Simulation summary

DFT-HSE06 predicts that ordered Sc2Al0.5In0.5Si2 in P4/m, tetragonal (remark: doubtful: it includes the strain energy of another functional's geometry) has a ΔE_mix vs. P4/mbm Sc2AlSi2 and P4/mbm Sc2InSi2 of -2.687 meV atom⁻¹.